First-principles data

## amorphous oxide of Ga and Zn in the atomic ratio 2:1, O atom (bonded to 1 Ga and 2 Zn; 3.79 Å from the defect) at an O vacancy holding two H (charge +2; as one H on metal and a hydroxyl; the missing O was bonded to 3 Ga; nearest metals Ga at 1.6 Å, Ga at 2.0 Å, Ga at 2.3 Å, Zn at 3.1 Å and Ga at 3.2 Å)
r2SCAN meta-GGA results
remark: such values missed their lab check; a learned potential made the glass
quadrupole coupling C_Q of ¹⁷O: 5.34 MHz
field-gradient asymmetry η: 0.20

## amorphous oxide of Ga and Zn in the atomic ratio 1:5, O atom (bonded to 1 Ga and 2 Zn; 3.00 Å from the defect) at interstitial H (charge -1; as a hydroxyl; nearest metals Zn at 2.5 Å, Zn at 2.6 Å, Zn at 2.7 Å, Zn at 3.0 Å and Zn at 3.0 Å)
LAK on r²SCAN geometries results
remark: such values missed their lab check; a learned potential made the glass; it may ionize in a larger cell; metals trap two of the electrons, and in HSE06 such forms are almost never as stable as charge +1
quadrupole coupling C_Q of ¹⁷O: 4.42 MHz

## amorphous 1:1:4 indium-gallium-zinc oxide, O atom (neighbours Ga at 1.92 Å (which has 4 O), Ga at 1.98 Å (4 O), Zn at 2.06 Å (4 O), Zn at 2.09 Å (4 O); 1.46 Å from the defect) at an O vacancy (charge +2; the missing O was bonded to 1 In, 1 Ga and 2 Zn; nearest metals Zn at 1.7 Å, Zn at 2.1 Å, Ga at 2.3 Å, In at 2.7 Å and Zn at 3.1 Å)
LAK on r²SCAN geometries results
remark: such values missed their lab check; a learned potential made the glass
quadrupole coupling C_Q of ¹⁷O: 2.08 MHz
field-gradient asymmetry η: 0.74

## amorphous In-Ga oxide (In:Ga = 1:1), O atom (bonded to 2 In and 1 Ga; 3.68 Å from the defect) at an O vacancy holding two H (charge 0; as two H on metals; the missing O was bonded to 2 In and 1 Ga; nearest metals Ga at 1.9 Å, In at 2.1 Å, In at 2.2 Å, Ga at 3.6 Å and In at 3.7 Å)
r2SCAN meta-GGA results
remark: such values missed their lab check; a learned potential made the glass
quadrupole coupling C_Q of ¹⁷O: 6.46 MHz
field-gradient asymmetry η: 0.20

## amorphous oxide of In and Zn in the atomic ratio 1:1, O atom (bonded to 4 In at 2.09 to 2.25 Å), defect-free, quenched sample 4
r²SCAN with semicore states results
remark: such values missed their lab check; a learned potential made the glass; the sign means little, as η is near 1
quadrupole coupling C_Q of ¹⁷O: 1.94 MHz

## amorphous 1:3:6 indium-gallium-zinc oxide, O atom (bonded to 1 In, 1 Ga and 1 Zn; 2.88 Å from the defect) at an O vacancy (charge +2; the missing O was bonded to 1 Ga and 3 Zn; nearest metals Zn at 2.2 Å, Ga at 2.5 Å, Zn at 2.6 Å, Zn at 2.7 Å and Zn at 3.4 Å)
HSE06 on r²SCAN geometries results
remark: such values missed their lab check; a learned potential made the glass
quadrupole coupling C_Q of ¹⁷O: 6.03 MHz

## amorphous oxide of In and Ga in the atomic ratio 2:1, O atom (bonded to 4 In at 2.13 to 2.31 Å), defect-free, quenched sample 1
r²SCAN with semicore states results
remark: such values missed their lab check; a learned potential made the glass
quadrupole coupling C_Q of ¹⁷O: -2.73 MHz

## amorphous oxide of Ga and Zn in the atomic ratio 5:1, O atom (bonded to 4 Ga at 1.97 to 2.15 Å), defect-free, quenched sample 1
r²SCAN with semicore states results
remark: such values missed their lab check; a learned potential made the glass
quadrupole coupling C_Q of ¹⁷O: -1.03 MHz

## InGaZnO4 quenched into the amorphous state at 3 K ps⁻¹, O atom (bonded to 2 In, 1 Ga and 1 Zn; to 1 In, 1 Ga and 1 Zn without the defect; 3.10 Å from the defect) at an O vacancy (charge 0; the missing O was bonded to 1 In, 1 Ga and 2 Zn; nearest metals Zn at 1.7 Å, Ga at 1.8 Å, Zn at 2.3 Å, In at 2.4 Å and Zn at 2.9 Å)
LAK on r²SCAN geometries results
remark: such values missed their lab check; a learned potential made the glass; the sign means little, as η is near 1
quadrupole coupling C_Q of ¹⁷O: 2.63 MHz

## amorphous 4:1:1 indium-gallium-zinc oxide, O atom (bonded to 3 In; 3.06 Å from the defect) at an O vacancy holding one H (charge -1; as H on metal; the missing O was bonded to 3 In and 1 Zn; nearest metals Zn at 1.6 Å, In at 2.1 Å, In at 2.2 Å, In at 3.6 Å and In at 3.7 Å)
r2SCAN meta-GGA results
remark: such values missed their lab check; a learned potential made the glass; it may ionize in a larger cell; metals trap two of the electrons, and in HSE06 such forms are almost never as stable as charge +1; includes a lasting rearrangement of the glass
quadrupole coupling C_Q of ¹⁷O: 5.04 MHz
field-gradient asymmetry η: 0.41

## amorphous In-Ga-Zn oxide (In:Ga:Zn = 5:1:3), O atom (bonded to 2 In and 2 Zn; 3.03 Å from the defect) at an O vacancy holding one H (charge +1; as H on metal; the missing O was bonded to 3 In and 1 Zn; nearest metals Zn at 1.8 Å, In at 2.2 Å, In at 2.3 Å, In at 2.5 Å and In at 3.6 Å)
LAK on r²SCAN geometries results
remark: such values missed their lab check; a learned potential made the glass; the sign means little, as η is near 1
quadrupole coupling C_Q of ¹⁷O: -2.16 MHz

## Ga2O3 (amorphous), O atom (bonded to 3 Ga; 1.57 Å from the defect) at interstitial H (charge +1; as a hydroxyl; nearest metals Ga at 2.4 Å, Ga at 2.5 Å, Ga at 2.6 Å, Ga at 2.6 Å and Ga at 2.7 Å)
HSE06 on r²SCAN geometries results
remark: such values missed their lab check; a learned potential made the glass
quadrupole coupling C_Q of ¹⁷O: 4.64 MHz